In3GaTe2Se2 (Cm), -1.5% uniaxial strain along [100]
functional: PET-MAD-S 1.6+D3(BJ) (machine-learned potential)
energy relative to the unstrained cell: 0.578 meV/atom
uniaxial stress, positive in tension: -0.430 GPa

AlCuTi (#107), using the NiCuAl cell parameters
functional: PET-OMat-S (machine-learned potential)
elastic constant C44: 106.2 GPa
Poisson's ratio (Hill average): 0.376

silicon-III
functional: GFN1-xTB (tight binding)
bulk modulus: 73 GPa
observed: bulk modulus = 117 GPa (Si-III (bc8), pressure derivative fixed at 5, compression)

MoSi2-type Hf2Cu (I4/mmm)
functional: PBE
lowest optical phonon at the zone centre (negative if imaginary): 122.6 cm⁻¹

MgZn2O3 (Cmc21), +3% biaxial strain in the (001) plane
functional: PBEsol
longest distance from Zn to its first shell of neighbours: 2.004 Å
strain normal to the (001) plane: -3.706 %

In2GaNSb2 (P3m1)
functional: PBE
volume: 27 Å³ per atom

ZrHfCaBaO6 (#82)
functional: r2SCAN
remark: doubtful
hole mass (harmonic mean over directions): 1.370 m_e

NiCoGeSi (#4), -2% isotropic strain within the (001) plane
functional: PBE
lattice constant a: 4.488 Å
lattice constant b: 4.468 Å
lattice constant c: 4.702 Å
density: 7.693 g/cm³
mean distance to the nearest neighbour: 2.351 Å
shortest distance from Ge to its first shell of neighbours: 2.395 Å

dhcp palladium, +3% isotropic strain within the (0001) plane
functional: PBE
lattice constant a: 2.862 Å
lattice constant c: 8.905 Å
density: 11.19 g/cm³
mean distance to the nearest neighbour: 2.772 Å
shortest distance from Pd to its first shell of neighbours: 2.772 Å
longest distance from Pd to its first shell of neighbours: 2.862 Å
observed: unstrained Pd (fcc, Fm-3m): density = 12.01 g/cm³

HfZrO4 (Pmmn), +0.8% biaxial strain in the (001) plane
functional: PBE
longest distance from Hf to its first shell of neighbours: 2.075 Å
strain normal to the (001) plane: -0.315 %

SnTiS4 (#82)
functional: GW (G0W0@PBE)
calculated smallest direct gap: 2.427 eV

Ni2OsSi (#225)
functional: LAK
calculated band gap: 0.0 eV

rocksalt lithium iodide
functional: PBEsol
mean electronic relative permittivity: 4.343
long-wavelength refractive index (mean over directions): 2.084
birefringence (extraordinary less ordinary index): 0.000
observed: electronic permittivity = 3.82 (square of refractive index, labelled sodium D line), refractive index = 1.955 (NaCl type, at 589 nm, 291 K)

NaCl-type magnesium telluride, P3221 starting geometry
functional: PBEsol
energy relative to the zinc blende structure: -2.05 meV/atom

AlSb (F-43m)
functional: PBE
birefringence (extraordinary less ordinary index): 0.000

Nb2Ta2HfN5 (#107), -0.8% isotropic strain within the (001) plane
functional: PBEsol
strain normal to the (001) plane: 0.348 %